Calculations on the reaction Ru(acac)2(CO)2* → Ru(acac)2(CO)* + CO* on Ru(0001) precovered with 5.7 CO per nm² (1.59 nm² cell, acac: acetylacetonate) with harmonic transition-state theory on r2SCAN+rVV10//rev-vdW-DF2 (remark: the same calculation in rev-vdW-DF2 missed its lab check on clean surfaces' barriers; any barrier to entering the layer is left out; may be too fast, as any rise to the separated fragments isn't counted) yield a log10 of the reactive sticking probability at 300 °C, assuming no blocking by the layer of 0.0.